| Crystal | Case | Functional | Remark | C_Q(¹¹⁵In) [MHz] |
|---|---|---|---|---|
| amorphous In-Ga-O with In:Ga = 2:1 | In atom (bonded to 6 O; 2.48 Å from the defect) at an O vacancy (charge +2; the missing O was bonded to 2 In and 1 Ga; nearest metals Ga at 2.0 Å, In at 2.3 Å, In at 2.5 Å, Ga at 2.7 Å and In at 3.0 Å) | HSE06 on r2SCAN geometries | such values missed their lab check, which had only other elements; a learned potential made the glass | -245 |